Simulation summary

(100)-oriented t-HfO2 surface, thickness t = 10.7 Å
functional: DFT-PBEsol
mean distance to the nearest neighbour: 2.016 Å
distance between the film's outermost nuclei: 9.328 Å
shortest distance between two atoms: 1.986 Å

(110)-oriented Heusler LiAg2Sn surface, thickness t = 4.6 Å
functional: DFT-PBEsol
mean distance to the nearest neighbour: 2.777 Å
distance between the film's outermost nuclei: 2.885 Å
shortest distance between two atoms: 2.767 Å

Sn5S9Se (No. 8), 2D slab, N = 2 layers
functional: PBE+D3(BJ)
mean distance to the nearest neighbour: 2.587 Å
height between the outermost atoms: 9.007 Å
mean spacing of the layers: 5.865 Å

ScBi2SbTe6 (Cm), sheet, 2 layers
functional: PBE+D3(BJ)
mean distance to the nearest neighbour: 2.969 Å
height between the outermost atoms: 17.56 Å
mean spacing of the layers: 10.15 Å

(110)-oriented Mn2NiAu surface (No. 123), thickness t = 8.3 Å
functional: DFT-PBE
mean distance to the nearest neighbour: 2.550 Å
distance between the film's outermost nuclei: 6.272 Å
shortest distance between two atoms: 2.390 Å

InGa2Al2As5 (R3m), (11-20) surface, 6.1 Å film
functional: DFT-PBEsol
mean distance to the nearest neighbour: 2.471 Å
distance between the film's outermost nuclei: 4.874 Å
shortest distance between two atoms: 2.433 Å

In2GaAl2P5 (R3m), (11-20) surface, 4.0 Å film
functional: DFT-PBEsol
mean distance to the nearest neighbour: 2.337 Å
distance between the film's outermost nuclei: 2.671 Å
shortest distance between two atoms: 2.289 Å

PdSeS (Pca21), (100) surface, 11.4 Å film
functional: DFT-PBEsol
mean distance to the nearest neighbour: 2.271 Å
distance between the film's outermost nuclei: 9.667 Å
shortest distance between two atoms: 2.212 Å

TiGeSi (C2/c), (001) surface, 4.3 Å film
functional: DFT-PBEsol
mean distance to the nearest neighbour: 2.501 Å
distance between the film's outermost nuclei: 2.401 Å
shortest distance between two atoms: 2.400 Å

(010)-oriented SnSiO4 surface (No. 65), thickness t = 6.4 Å
functional: DFT (LDA)
mean distance to the nearest neighbour: 1.831 Å
distance between the film's outermost nuclei: 5.745 Å
shortest distance between two atoms: 1.718 Å

GeSi2C2Sn (Imm2), (100) surface, 9.3 Å film
functional: DFT-PBEsol
mean distance to the nearest neighbour: 2.012 Å
distance between the film's outermost nuclei: 8.125 Å
shortest distance between two atoms: 1.768 Å

(110)-oriented NiAg3 surface (No. 123), thickness t = 6.0 Å
functional: DFT-PBEsol
mean distance to the nearest neighbour: 2.611 Å
distance between the film's outermost nuclei: 4.204 Å
shortest distance between two atoms: 2.499 Å